Simulation summary

compound & system & method & remark & proportion of the band due to the named motion [%] \\
\hline
(101)-oriented alpha-cristobalite SiO$_{2}$ with 4.9 Q3 Si-OH surface sites per nm² & band of the symmetric Mo-Cl stretch of Cl bonded to Mo (one mode per cell) at the reacting site after the step O-MoCl4* + N2H4 → O-MoCl3(NHNH2)* + HCl (earlier: MoCl5 binds at O-H and loses Cl as HCl), 1.6 nm² cell & r2SCAN+rVV10 & the product may have lower forms; less sure, as it couples to atoms that were held & 73 \\